(110)-oriented orthorhombic TaPt2Si3 surface (No. 26), 10.0 Å thick film by DFT (PBEsol) => surface energy 2.08 J/m2
(100)-oriented orthorhombic In4GaP4As surface (No. 44), 6.2 Å thick film by r2SCAN meta-GGA => surface energy 0.75 J/m2
(010)-oriented monoclinic Pb4S3Se surface (No. 11), 10.5 Å thick film by N12 (remark: doubtful: it includes the strain energy of another functional's geometry) => surface energy 0.30 J/m2
Pt2NiCu3 (C2/m), (110) surface, 10.1 Å film by DFT (PBEsol) => surface energy 2.41 J/m2
orthorhombic cadmium(II) telluride (CdTe) (No. 62), (010)-oriented surface, 9.5 Å thick film by r2SCAN meta-GGA => surface energy 0.20 J/m2
(001)-oriented orthorhombic Hf2Zn3 surface (No. 63), 8.4 Å thick film by PET-OMAD-S (machine-learned potential) => surface energy 1.72 J/m2
(110)-oriented orthorhombic VNiGe surface (No. 62), 7.7 Å thick film by DFT (PBEsol) => surface energy 2.34 J/m2
NiAl2 (Immm), (100) surface, 7.8 Å film by TM (remark: doubtful: it includes the strain energy of another functional's geometry) => surface energy 1.90 J/m2
(10-11)-oriented rhombohedral Pd2AuSn4 surface (No. 166), 11.2 Å thick film by optB88-vdW (remark: doubtful: it includes the strain energy of another functional's geometry) => surface energy 0.69 J/m2
(110)-oriented cubic CaMgYZn surface (No. 216), 10.4 Å thick film by r2SCAN+SOC => surface energy 0.84 J/m2
(001)-oriented orthorhombic FeCo6Ni2 surface (No. 71), 10.5 Å thick film by EAM (force field) => surface energy 1.99 J/m2
(100)-oriented tetragonal NbPd2 surface (No. 139), 6.7 Å thick film by MACE-MPA-0 (machine-learned potential) => surface energy 2.12 J/m2
(10-11)-oriented rhombohedral RuPt2Al4 surface (No. 166), 10.8 Å thick film by HSE12s+SOC (remark: doubtful: it includes the strain energy of another functional's geometry) => surface energy 1.97 J/m2
(010)-oriented orthorhombic HfZr4CN4 surface (No. 44), 4.6 Å thick film by HSE06 hybrid DFT (remark: doubtful: it includes the strain energy of another functional's geometry) => surface energy 1.67 J/m2
(110)-oriented tetragonal TiNbC2 surface (No. 123), 4.4 Å thick film by optB88-vdW (remark: doubtful: it includes the strain energy of another functional's geometry) => surface energy 1.94 J/m2
(100)-oriented orthorhombic Zn3SSeTe surface (No. 44), 4.0 Å thick film by PET-OMAD-S (machine-learned potential) => surface energy 0.31 J/m2
Pd8InAl2 (C2/m), (100) surface, 19.3 Å film by HSE06 hybrid DFT (remark: doubtful: it includes the strain energy of another functional's geometry) => surface energy 1.60 J/m2
(110)-oriented tetragonal Ag3Cu surface (No. 123), 6.0 Å thick film by HSE03 (remark: doubtful: it includes the strain energy of another functional's geometry) => surface energy 0.92 J/m2
(100)-oriented tetragonal Hf4VN4 surface (No. 87), 3.4 Å thick film by r2SCAN meta-GGA => surface energy 2.01 J/m2
Ni2Zr2Ge3 (Cmcm), (110) surface, 7.6 Å film by HSE06 hybrid DFT (remark: doubtful: it includes the strain energy of another functional's geometry) => surface energy 1.94 J/m2
(110)-oriented tetragonal Sc3PdNi2 surface (No. 123), 4.5 Å thick film by r2SCAN meta-GGA => surface energy 1.30 J/m2
Pb2SnSSe2 (P-3m1), (11-20) surface, 6.3 Å film by SG4 (remark: doubtful: it includes the strain energy of another functional's geometry) => surface energy 0.55 J/m2
(10-10)-oriented hexagonal ZrAu2Al surface (No. 194), 11.5 Å thick film by EAM (force field) => surface energy 1.24 J/m2
(100)-oriented tetragonal Fe4Co4Ni5 surface (No. 87), 13.4 Å thick film by DFT (PBEsol) => surface energy 2.97 J/m2